Calculated properties

## CaZn2Cu3 in Cmmm, +3% uniaxial strain along [100], other dimensions held
DFT (r2SCAN) results
uniaxial stress, positive in tension: 3.188 GPa

## MoWN2 in P-6m2, P-6m2 order with 25% unlike pairs
LAK results
remark: doubtful: it includes the strain energy of another functional's geometry
energy relative to the P-6m2 order with 8% unlike pairs: -22.21 meV/atom

## PVSe$_2$Te$_2$ in P2/m, No. 10
PBE+D3(BJ) results
formation energy: -0.22 eV/atom

## rutile GeO2 in P42/mnm
hybrid DFT (HSE06) results
calculated smallest direct gap: 3.654 eV
lab value: band gap = 4.68 eV (rutile)

## Bi2TiAlO6 in R3
DFT (PBEsol) results
volume: 11.6 Å³/atom

## CaPbTi$_2$O$_6$ in P4/mmm, No. 123, at 4 gigapascals
DFT (PBEsol) results
lattice constant a: 5.462 Å
lattice constant c: 3.859 Å
density: 6.333 g/cm³
mean distance to the nearest neighbour: 2.087 Å
shortest distance from Ca to its first shell of neighbours: 2.700 Å
longest distance from Ca to its first shell of neighbours: 2.731 Å

## HfSSe in P3m1, No. 156
PBE+D3(BJ) results
density: 6.979 g/cm³
mean distance to the nearest neighbour: 2.583 Å
lattice constant a: 3.661 Å
lattice constant c: 5.934 Å
mean distance from the Hf site to its 6 nearest neighbours: 2.605 Å

## 19H-carborundum in P3m1, No. 156
PBE+D4 results
remark: doubtful: it includes the strain energy of another functional's geometry
formation energy: -0.33 eV/atom
lab value: SiC (β, F-43m): formation enthalpy = -65 kJ/mol (298.15 K)